Computed values

zinc-blende InP [F-43m], In on P's site, charge +1, spin 3/2, about Td symmetry, nucleus: P with 4 In at 2.54 to 2.56 Å, 4.24 Å from the atom with the most spin, mean of 12 alike
functional: DD-PBE0 on HSE06 geometries
remark: the isotropic part lacks core polarization
isotropic component of the phosphorus-31 hyperfine tensor: 19.5 MHz
³¹P anisotropic hyperfine coupling constant b (A∥ = a + 2b): 7.48 MHz

zinc-blende GaP [F-43m], vacancy of P next to interstitial H, charge -1, spin 1/2, about Cs symmetry, nucleus: P with 4 Ga at 2.35 to 2.39 Å, 2.39 Å from the atom with the most spin, mean of 2 alike
functional: PBEsol on HSE06 geometries
remark: the isotropic part lacks core polarization; in a test radical the isotropic part was over 25% off the all-electron value
isotropic component of the phosphorus-31 hyperfine tensor: 95.9 MHz
³¹P anisotropic hyperfine coupling constant b (A∥ = a + 2b): 14.1 MHz